DFT (PBEsol) run on Al2Ti in Cmmm, +6.75% [100]/[001] shear strain (remark: without LO-TO splitting) finished: maximum zone-center phonon frequency (no LO-TO splitting) = 395 cm^-1
DFT (PBEsol) run on NaLi2YP2 in P-3m1 (remark: without LO-TO splitting) finished: maximum zone-center phonon frequency (no LO-TO splitting) = 446 cm^-1
MACE-MPA-0 (machine-learned potential) run on Hg2Cd2Mg2TeS5 in C2, under uniaxial strain of +1.5% in the [010] direction (remark: without LO-TO splitting) finished: maximum zone-center phonon frequency (no LO-TO splitting) = 307 cm^-1
r2SCAN meta-GGA run on CuSrP in P-6m2 (remark: without LO-TO splitting) finished: maximum zone-center phonon frequency (no LO-TO splitting) = 263 cm^-1
HSE06 hybrid DFT run on Ba4O3 in P-43m, +3.6% biaxial strain parallel to (111) (remark: without LO-TO splitting) finished: maximum zone-center phonon frequency (no LO-TO splitting) = 319 cm^-1
PET-OMat-S (machine-learned potential) run on Pb3HgS4 in P4/mmm (remark: without LO-TO splitting) finished: maximum zone-center phonon frequency (no LO-TO splitting) = 244 cm^-1
HSE06 hybrid DFT run on Al2Co3Mo3 in R32 (remark: without LO-TO splitting) finished: maximum zone-center phonon frequency (no LO-TO splitting) = 335 cm^-1
PET-OMat-S (machine-learned potential) run on CoFe2Ge in P4/mmm, +1% biaxial strain parallel to (100) (remark: without LO-TO splitting) finished: maximum zone-center phonon frequency (no LO-TO splitting) = 277 cm^-1